## Fe2Co3Si in Cmmm, #65
DFT-r2SCAN results
σ_abs/V for a small spherical nanoparticle in water at λ = 400–700 nm: 12 μm²/μm³
σ_abs/V for a small spherical nanoparticle in water at λ = 700–1350 nm: 6.2 μm²/μm³